the reaction [Bi(C2O4)(H2O)6]⁺ ⇌ [Bi(C2O4)(OH)(H2O)3] + 2 H2O + H⁺ in aqueous solution (ligand, in any protonation state: oxalate) was studied in r2SCAN-D4/SMD//B3LYP-D4 with no outer waters and a literature proton hydration energy (remark: the same calculation in ωB97M-V/SMD missed its lab check; the method's mean absolute error on like measurements is 4.0 log units), where its dissociation constant (pKa, 25 °C) equals 0.0.
[Ce(H2O)8]³⁺ + C6H4NO2⁻ ⇌ [Ce(C6H4NO2)(H2O)7]²⁺ + H2O in water (ligand, in any protonation state: picolinate) was studied in PBE0-D3(BJ)/SMD//B3LYP-D4 with no outer waters (remark: the same calculation in ωB97M-V/SMD missed its lab check; the method's mean absolute error on like measurements is 10.0 log units), where its log10 of the stability constant at 25 °C equals 8.1.
Within DFT-r2SCAN, a Ga atom (bonded to 4 O; 2.78 Å from the defect) at interstitial H (charge -1; as a hydroxyl; nearest metals Ga at 2.5 Å, In at 2.6 Å, Ga at 2.8 Å, In at 2.9 Å and Ga at 2.9 Å) in non-crystalline In-Ga oxide of metal composition In:Ga = 1:2 (remark: not checked against measurements; a learned potential made the glass; metals trap two of the electrons, and in HSE06 such forms are almost never as stable as charge +1; includes a lasting rearrangement of the glass; without the cell's charged background, about 0.2 eV higher per unit of positive charge; with the core hole its sign may differ) is found to have a ΔEB(Ga 1s, initial state) with respect to the pristine-film Ga average of 0.15 eV and an initial-state gallium 1s core-electron binding energy minus that of the same atom without the defect of 0.37 eV.
A C atom (in C11H24HfN3; bonded to 3 H and N; C-N 1.46 Å; one of 4 alike) of reacted HfCp(NMe2)3 (turned into C11H24HfN3 (with H from the slab, on Hf and O)) on OH-terminated m-HfO2(001) (7.6 bridging OH nm⁻²) (coverage 0.95 per nm²) was studied in HSE06 ΔSCF on r2SCAN+rVV10 geometries (remark: its lab check passed, but had no case like this; other products may be lower), where its C 1s BE (vs. E_vac of the adsorbate-free surface, one-point calibration to experiment) equals 291.07 eV.
Within DFT-PBEsol, the perovskite phase of LaLuO3 ((111) film at 0% biaxial strain, space group Pnma, pseudocubic axes a ≤ b ≤ c, single domain at 0 K and fixed strain) (remark: not checked against measurements) is found to have an average static permittivity ⟨εs⟩ of 31.2, a static relative permittivity along the film normal of 32.3, a static dielectric constant along a of 28.0, a zero-frequency dielectric constant for E ∥ b of 28.0 and a static dielectric tensor component εcc of 37.6.
solid Os(tfac)2(CO)2 (molecular crystal, space group P-1, 2 formula units per primitive cell, hypothetical packing copied from the Ru analogue, an ordered model of a disordered crystal) was studied in r2SCAN+rVV10//rev-vdW-DF2 (remark: the same calculation in rev-vdW-DF2 missed its lab check on differences between like compounds; melting and decomposition are ignored), where its log₁₀(P_sat/Pa) at 25 °C equals -3.1, its log₁₀(P_sat/Pa) at 75 °C equals -0.2, its log₁₀(P_sat/Pa) at 125 °C equals 2.0 and its temperature giving 1 Torr saturation vapor pressure over the solid equals 401 K.
aqueous [TaO(C2H4NO2)(OH)4]²⁻ (distorted octahedral, singlet, ligand bound by 1 amine N; ligand, in any protonation state: glycinate) was studied in B3LYP-D4/C-PCM with no outer waters, where its highest vibrational wavenumber in the harmonic approximation equals 3830 cm⁻¹.
Within r2SCAN on HSE06 geometries, C on O's site next to Sc on Zr's site in monoclinic ZrO2 [P21/c] (charge 0, spin 1/2, on the O site with 3 Zr at a mean 2.09 Å, about C1 symmetry, nucleus: O with 1 C at 1.41 Å, 1 Sc at 2.12 Å and 2 Zr at 2.14 to 2.76 Å, 1.41 Å from the atom with the most spin) (remark: this charge is never the stable one) is found to have a ¹⁷O nuclear quadrupole coupling e²Qq/h of -7.68 MHz and a site spin magnetisation (Voronoi-cell integration) of 0.091 electrons.
A P monovacancy next to Si substituting for In in indium phosphide (in its lowest form at each charge) was studied in DFT-HSE06, where its (0/+1) charge transition level above the VBM equals 0.75 eV, its dε(+1/0)/dP, referenced to the VBM equals -28 meV/GPa and its linear pressure coefficient of E_CBM − ε(+1/0) equals 116 meV/GPa.
interstitial H near the interface of Al2O3 on Ge(001) (2.2 Å into the amorphous Al2O3 from interface 2, the lower (001) face of Ge against Al2O3, bonded to 1 O at charge +1, bonded to 1 O at charge -1) was studied in HISS (remark: one site in one model; the H stays a proton, with its electrons on the stack's own atoms; the same calculation in HSE06 missed its lab check), where its (+1/-1) charge transition level above the Ge VBM equals 0.80 eV.
Within LAK with a full core hole on r2SCAN geometries, an O atom (neighbours Zn at 2.07 Å (which has 4 O), In at 2.12 Å (5 O), In at 2.14 Å (6 O), In at 2.15 Å (5 O)) in non-crystalline In-Zn oxide of metal composition In:Zn = 2:1 (defect-free, quenched sample 4, 1 eV broadening, energy scale calibrated to ZnO's measured peak) (remark: such values missed their lab check; a learned potential made the glass) is found to have an O K-edge absorption threshold (taken at a cross-section of 0.25 Mb) of 531.54 eV, an O K-edge XAS centroid (528–548 eV) of 538.38 eV, an energy of the 1st of 2 peaks in the oxygen K-edge X-ray absorption spectrum of 532.8 eV and an energy of the 2nd of 2 peaks in the O K-edge XANES of 538.0 eV.
Within DFT-r2SCAN, Cl migration by the interstitial mechanism in TiC [Fm-3m] (at rest Cl takes a site of C and pushes that atom out, at the highest saddle for diffusion in three dimensions, Cl next to 4 Ti and 2 C, host C displaced off the lattice sites) is found to have a lower Cl vibrational frequency ħω normal to the jump path in a rigid host lattice of 26 meV and a vibrational quantum of Cl for the higher of two modes orthogonal to the reaction coordinate (rigid host) of 78 meV.
a regular Si–Si bond with a single additional H atom, near the SiO2/Si-strained Si0.75Ge0.25(001) interface (1.6 Å into the Si0.75Ge0.25 from interface 1) was studied in DFT-HSE06 (remark: one site in one model; its depth differs with its charge), where its net spin magnetic moment in charge state 0 equals 1 μB, its distance from the H atom to its nearest bonded neighbor, Si, in the 0 charge state equals 1.481 Å, its intrinsic atomic orbital (IAO) partial charge of H in charge state 0 equals -0.16 e and its largest atomic Hirshfeld spin population, on Ge, charge state 0 equals 0.42 μB.
Within rev-vdW-DF2, the band of the antisymmetric N-C stretch of CH3 bonded to N (mixed with the rock of CH3 bonded to N; 2 modes per cell) at the reacting site after the step N-H* + HfCp(NMe2)3 → N-Hf(C5H5)(NMe2)2* + HNMe2 on β-Si3N4(0001) surface terminated with 6.0 NH2 and 6.0 NH per nm² (1.5 nm² cell) (remark: such values missed their lab check in r2SCAN+rVV10; the product may have lower forms) is found to have a harmonic freq. (intensity-weighted avg.) of 1130 cm⁻¹.
Within PBE0-D3(BJ) on r2SCAN+rVV10 geometries, the reaction Si-H + NH3 → Si-NH2 + H2 of one molecule with one Si-H bond in a-Si:H with C_H = 10 at.% (simulation cell: H12Si108) (mean over 3 typical bonds) (remark: barely checked against measurements; a learned potential made the glass; some cells of the glass have a lower form; probably about 0.2 eV too low, to judge by coupled cluster on molecules) is found to have an E(TS) − E(free molecule) − E(empty glass) of 1.14 eV.
Within rev-vdW-DF2, the surface step ZrI2* + H* → ZrI* + HI* on the Al-terminated (110) surface of D0_23 ZrAl3 (remark: this method missed its lab check; the path's real top is probably higher; only an estimate, as no saddle converged; the top lies below the separated reactants or products) is found to have an activation energy relative to the separately adsorbed reactants of 1.94 eV.
Within DFT-r2SCAN, a single As vacancy near where Al2O3 meets the In-terminated (001) face of InAs (2.0 Å into the InAs from interface 1, the upper cation-terminated (001) face of InAs against Al2O3, at a site bonded to 4 In) (remark: one site in one model; one charge is only metastable; includes a wider rearrangement of the stack; the defect moves or rebonds away from this site; a charge may be bound only by the small cell; the same calculation in HSE06 missed its lab check) is found to have a defect transition level (0/-1) above EV of InAs of 0.73 eV.
An O atom (bonded to 1 In and 3 Zn; 2.93 Å from the defect) at interstitial H (charge +1; as a hydroxyl; nearest metals Ga at 2.4 Å, Ga at 2.5 Å, Zn at 2.8 Å, In at 3.4 Å and Zn at 3.5 Å) in amorphous indium gallium zinc oxide with an atomic ratio of In:Ga:Zn = 1:3:6 was studied in LAK on r2SCAN geometries (remark: such values missed their lab check; a learned potential made the glass), where its C_Q (e²qQ/h) of ¹⁷O equals -1.74 MHz.
Within DD-r2SCAN, H in an interstitial position next to Te on a lattice site in silicon (in its lowest form at each charge) is found to have a lowest principal elastic dipole moment at charge +1 and EF = Ev (positive sign: defect expands the lattice) of 8.9 eV, an intermediate principal double-force moment of the defect (elastic dipole, positive = expansive), charge +1, Fermi level at the top of the valence band of 8.9 eV and a largest eigenvalue of the defect force-dipole tensor at charge +1, with the Fermi level at the valence band edge (positive when the defect expands the lattice) of 12.2 eV.
aqueous-phase [Zr(H3SiO4)(OH)2(H2O)3]+ (distorted octahedral, singlet, ligand bound by 1 O, protonated at O ×3; ligand, in any protonation state: silicate) was studied in ωB97M-V/SMD//B3LYP-D4 with no outer waters, where its Zr partial atomic charge (IAO) equals 1.75 e, its partial charge of the coordinated H3SiO4 group in the intrinsic atomic orbital basis equals -0.45 e, its average IAO charge per water ligand equals 0.17 e, its average net charge per OH⁻ ligand from IAO population analysis equals -0.41 e and its q_IAO(most positive H) equals 0.446 e.
Within rev-vdW-DF2, the reaction Mo(N(CH3)2)* + H* → Mo* + HN(CH3)2* on Mo/Si-terminated tetragonal MoSi2(110) (remark: this method missed its lab check; the saddle is only one stage's, and another may be higher; DFT didn't follow the whole path) is found to have an activation energy relative to the separately adsorbed reactants of 0.88 eV.
A Si monovacancy next to Mg substituting for Si in 4H-silicon carbide (on the quasi-cubic site of Si and the quasi-cubic site of Si, net spin 0 μB at charge 0 and 1 μB at charge -1, in a metastable form at charge -1) was studied in DFT-r2SCAN (remark: the same atoms are lower as another defect; the spin is unsure; may be a broken-symmetry spin state; such barriers missed their lab check, and real ones can be far lower), where its activation barrier for capture of a hole at charge -1, Marcus model equals 0.66 eV.
Within rev-vdW-DF2, SiH2Cl2* dissociation into SiHCl2* and H* on Si-terminated NbSi2(10-12) with 5.2 preadsorbed I atoms per nm² (1.53 nm² cell) (remark: this method missed its lab check on clean surfaces' barriers; the layer rearranges into a higher form than its reference, and a lower one may exist; the barrier may be far too high, as the top wasn't joined to the reactant; no saddle, as the path falls straight to the products) is found to have a highest energy on the proposed pathway, referenced to products adsorbed on separate slabs of 0.69 eV.
Within DD-PBE0 on HSE06 geometries, Fe substituting for Ga next to C substituting for O in β-gallium oxide [C2/m] (charge +3, spin 2, on the Ga site with 6 O at a mean 2.00 Å and the O site with 3 Ga at a mean 1.87 Å, about Cs symmetry, nucleus: O with 3 Ga at 1.93 to 2.03 Å and 1 Fe at 1.97 Å, 1.97 Å from the atom with the most spin, mean of 2 alike) is found to have a ¹⁷O Fermi contact term of -8.17 MHz, an anisotropic ¹⁷O hyperfine coupling constant b (A∥ = a + 2b) of -1.55 MHz and a site spin magnetisation (Voronoi-cell integration) of 0.070 electrons.
the gas-phase conversion of TaHBr4 to TaH2Br3 via protonolysis by H2 with release of HBr was studied in transition-state theory with Eckart tunneling on r2SCAN-D4//ωB97X-D3(BJ) (remark: the same calculation in ωB97M-V missed its lab check on rates), where its decadic logarithm of the reaction rate constant in cm³ per molecule per second at 100 °C in the high-pressure limit equals -30.7, its decadic logarithm of the reaction rate constant in cm³ per molecule per second at 200 °C in the high-pressure limit equals -26.6, its decadic logarithm of the reaction rate constant in cm³ per molecule per second at 300 °C in the high-pressure limit equals -24.0 and its decadic logarithm of the reaction rate constant in cm³ per molecule per second at 400 °C in the high-pressure limit equals -22.1.
the Al adatom on single-layer 1T-HfS2 (unreacted with the surface) was studied in DFT-PBEsol (remark: the same calculation in r2SCAN+rVV10 missed its lab check), where its atomic binding energy to the surface, referenced to the atom in vacuum (positive if bound) equals 2.85 eV.
O on a lattice site next to O on a lattice site in cubic diamond (carbon) (charge +1, spin 1/2, about Cs symmetry, nucleus: O with 3 C at 1.50 to 1.53 Å, part of the defect, 2.99 Å from the atom with the most spin) was studied in DFT-HSE06, where its ¹⁷O A-tensor eigenvalue of smallest magnitude equals -12.5 MHz, its oxygen-17 hyperfine interaction tensor eigenvalue with the middle absolute value equals -12.5 MHz, its principal component of A(¹⁷O) with the largest absolute value equals -13.8 MHz and its core-polarisation term of the isotropic ¹⁷O HFCC equals -0.31 MHz.
Within r2SCAN+rVV10, the etch step (*O)3SiF + HF(g) + NH3(g) → (*O)2SiF2 + *OH + NH3(g) (HF breaking the Si-O back bond, with NH3 as the proton's relay) on amorphous SiO2 surface bearing 4.1 OH per square nanometre (at a site where one Si atom starts bonded to F at 1.59, O at 1.60, O at 1.63, O at 1.63 Å, 1.45 nm² cell) (remark: this method missed its lab check on barriers; a better way to the gas may need less; one patch of a glass that a learned potential made; one site of one small amorphous model; the reference surface relaxed to a lower form; the surface is metastable, as it has a lower form) is found to have an effective activation energy Ea,eff (largest uphill climb from any state to a later one, desorption included) of 0.76 eV.
Within DD-r2SCAN, La on Zr's site in HfZrO4 [Pc] (net spin 1 μB at charge 0 and 0 μB at charge -1) (remark: the same atoms are lower as another defect; such values missed their lab check) is found to have an accepting-mode phonon energy ħΩ for charge state 0, along the 0/-1 configuration coordinate of 33 meV, a lattice relaxation energy in charge state -1, starting from the relaxed structure of charge state 0 of 1.61 eV, a Huang–Rhys factor in charge state -1, starting from the geometry of charge state 0 of 41, an accepting-mode phonon energy ħΩ for charge state -1, along the 0/-1 configuration coordinate of 35 meV and a FWHM at 0 K of the luminescence from electron capture by a centre of charge 0 of 0.66 eV.
The reaction TiCl4 → TiCl3* + Cl* (dissociative adsorption) on clean anatase TiO2 (101) surface (1.16 nm² cell) was studied in RPBE//r2SCAN+rVV10 (remark: r2SCAN+rVV10 missed its lab check on barriers), where its E_act (adsorbed reactants → TS) equals -0.28 eV, its transition-state energy relative to the separated reactants equals 0.28 eV, its activation energy of the backward reaction equals 0.16 eV and its effective barrier (largest climb from any state to a later one along the reaction path) equals 0.56 eV.
2D α-In2Se3-like GaInSe2Te with the bottom-to-top atomic sequence Se-Ga-Te-In-Se (the polar form is the one with its fourfold metal below, in a form with sixfold metals and the middle anion centred (AbCaB), on its own relaxed lattice) was studied in DFT (LDA) (remark: not checked against measurements; rough, as the gap is nearly or fully closed; the gap closes away from the polar form, so it's sensitive to the k-mesh), where its relative energy with respect to the polar structure equals 56.84 meV per 5-atom cell.
The recoil ejection of O from the surface of fluorinated bixbyite Y2O3(111), with 9.3 F per nm² (kick along the outward normal to the O atom, which has 3 O-Y bonds to the surface and lies 0.35 Å below the highest atom, 1.94 nm² cell at 0 K, one trajectory after a recoil of 10.97 eV) was studied in r2SCAN molecular dynamics, where its restoring force on the oxygen atom at t = 4.75 fs equals 3.71 eV/Å, its restoring force on the oxygen atom at t = 9.96 fs equals 5.03 eV/Å, its restoring force on the oxygen atom at t = 15.02 fs equals 4.67 eV/Å, its restoring force on the oxygen atom at t = 22.42 fs equals 2.50 eV/Å, its restoring force on the oxygen atom at t = 31.33 fs equals 1.07 eV/Å and its restoring force on the oxygen atom at t = 39.61 fs equals 0.78 eV/Å.